DFT results

formula  symmetry  case  method  result
YS₂  C2/m, #12  -  r2SCAN  average volume per atom 23 A^3/atom
CaIr₂B₂ (0 1 0)  Fddd, #70  t_film = 6.9 Å  r2SCAN  mean nearest-neighbour (NN) spacing 2.203 Å; separation of the film's two opposite outermost atomic planes 5.488 Å; minimum atomic pair distance r_min 1.967 Å